Computed values

[r²SCAN] MoSi2 in I4/mmm, one O atom captured by the Si monovacancy, O coordinated by 2 Si and 1 Mo: O vibrational energy ħω (lowest of three modes, frozen host lattice) = 44 meV, energy quantum of the second-highest of the three localised oxygen vibrations with the host held fixed = 47 meV, highest O vibrational frequency ħω in the rigid-lattice approximation = 59 meV
[r²SCAN] Nb4N3 in I4/mmm, O trapped at a vacancy of Nb, the lowest of the inequivalent Nb sites, O next to 5 Nb, host N displaced off the lattice sites: O vibrational energy ħω (lowest of three modes, frozen host lattice) = 49 meV, energy quantum of the second-highest of the three localised oxygen vibrations with the host held fixed = 49 meV, highest O vibrational frequency ħω in the rigid-lattice approximation = 49 meV